1. orthorhombic ordered W0.25Mo0.75O2 (Cmmm): PBEsol (remark: doubtful: it includes the strain energy of another functional's geometry) heat of formation -2.0 eV per atom